Compound & Symmetry & System & expt. & Functional & Remark & Result \\
\hline
Zr3MoC2N2 & Cm & (010) surface, 8.0 Å film & - & r2SCAN+SOC & - & density of states within about 0.2 eV of the Fermi level 0.389 states/eV per atom \\
orthorhombic Mg2Pt4AlGa3 & Fmm2 & - & - & PET-MAD-S 1.6 (machine-learned potential) & - & shear modulus (Hill average) 34.63 GPa; Young's modulus (Hill average) 94.32 GPa; highest zone-centre vibration of the computed cell 365.7 cm⁻¹; energy of mixing from MgPt2Ga2 and MgPt2Al2 in the Pmmn structure 1.763 meV/atom; Poisson's ratio (Hill average) 0.362; longitudinal speed of sound in a polycrystal 3.897 km/s \\
trigonal GaAl5P6 & P31m & Ge incorporated on the P sublattice (Ge_P) (site 2 of 3), substituted fraction x = 1/18 & - & r2SCAN+D3(BJ)-ATM & - & substitution energy 2.78 eV \\
cubic spinel ZnGa2O4 & - & Hf incorporated on the Ga sublattice (Hf_Ga), substituted fraction x = 1/8 & - & PET-OMat-S (machine-learned potential) & - & substitution energy -2.56 eV \\
Hf4SbAsP2 & P-6m2 & (11-20) surface, 9.3 Å film & - & DFT-HSE06 & - & work function 3.98 eV \\
trigonal La3PdSn3Ge2 & P31m & neutral Sn vacancy (V_Sn), 27-atom supercell & - & DFT-r2SCAN & - & mean outward shift of the defect site's first shell of neighbours -0.005 Å; largest shift of a host atom 0.521 Å \\
hexagonal Ba2Ga3Si & P-6m2 & - & - & MS2 & - & density of states within about 0.4 eV of the Fermi level 0.557 states/eV per atom \\
monoclinic PtSTe & P2_1/m & (001) face, 13.4 Å slab & - & vdW-DF2 & doubtful: it includes the strain energy of another functional's geometry & surface energy 0.40 J/m2 \\
Sc3SiSe2 & Immm & - & - & DFT-PBEsol & - & formation energy -1.43 eV/atom \\
orthorhombic ZrTi2Co6P6 & Fmmm & - & - & SevenNet-0 (machine-learned potential) & - & highest zone-centre vibration of the computed cell 508.5 cm⁻¹; energy of mixing from ZrCo2P2 and TiCo2P2 in the I4/mmm structure 3.588 meV/atom \\
triclinic Mg23AuZn4Ga4 & P1 & - & - & DFT (LDA) & - & density of states within about 0.4 eV of the Fermi level 0.384 states/eV per atom \\
beta-Li3TaO4 & - & Pd incorporated on the Li sublattice (Pd_Li) (site 1 of 3), substituted fraction x = 1/12 & - & r2SCAN-L & - & net spin moment of the cell 1 μB; largest spin moment on one atom 0.744 μB \\
tetragonal CoNi3 & P4/mmm & - & - & DFT-r2SCAN & doubtful: it includes the strain energy of another functional's geometry & formation energy -0.01 eV/atom \\
tetragonal CdSe & P4_2/mnm & (100) face, 11.1 Å slab & CdSe (hexagonal, P63mc): electron affinity = 4.95 eV & DFT-HSE06 & - & electron affinity 4.24 eV \\
Ti4WIn3 & P4/mmm & neutral In vacancy (13-fold site), 32-atom cell, from the pure elements & - & DFT-HSE06 & doubtful: it includes the strain energy of another functional's geometry & formation energy 1.90 eV \\
theta-Al2O3 & C2/m & Mg incorporated on the Al sublattice (Mg_Al) (6-fold site), substituted fraction x = 1/12 & undoped Al2O3 (θ, C2/m): band gap = 7.4 eV & B3LYP & doubtful: the moment doesn't fit the electron count, so bands are partly filled on this k-mesh & theoretical widest gap near the Fermi level 6.015 eV; theoretical gap between filled and empty levels 0.000 eV; net spin moment of the cell 0.750 μB; largest spin moment on one atom 0.140 μB \\